A Ga atom (bonded to 5 O; 3.77 Å from the defect) at an O vacancy holding one H (charge +1; as H on metal; the missing O was bonded to 1 In and 3 Zn; nearest metals Zn at 1.9 Å, Zn at 2.0 Å, In at 2.0 Å, Zn at 2.8 Å and Zn at 3.3 Å) in amorphous-phase InGaZnO<sub>4</sub> was studied in r2SCAN (remark: such values missed their lab check; a learned potential made the glass; includes a lasting rearrangement of the glass), where its ⁷¹Ga quadrupolar coupling constant C_Q equals -3.3 MHz and its quadrupolar asymmetry equals 0.46.